First-principles data

Q: What does HSE06 on r2SCAN geometries give for an O atom (bonded to 2 Ga and 1 Zn; 3.62 Å from the defect) at interstitial H (charge +1; as a hydroxyl; nearest metals Zn at 2.4 Å, Ga at 2.5 Å, In at 2.7 Å, Zn at 2.8 Å and Ga at 3.1 Å) in amorphous phase of In-Ga-Zn-O with 2:1:1 cation stoichiometry (remark: such values missed their lab check; a learned potential made the glass)?
A: The quadrupole coupling C_Q of ¹⁷O is 4.89 MHz.

Task: estimate the binary-encounter-Bethe (BEB) theory on Hartree-Fock orbitals with an ωB97M-V threshold result for gaseous W(CO)4(OH2) (name: aquatetracarbonyltungsten) (remark: not checked against measurements; Hartree-Fock's electronic state may differ from DFT's).
Answer: total electron-impact ionization cross section at 8 eV 0.155 Å², total electron-impact ionization cross section at 10 eV 1.36 Å², total electron-impact ionization cross section at 12 eV 2.51 Å², total electron-impact ionization cross section at 15 eV 3.89 Å², total electron-impact ionization cross section at 20 eV 6.73 Å² and total electron-impact ionization cross section at 30 eV 12.2 Å²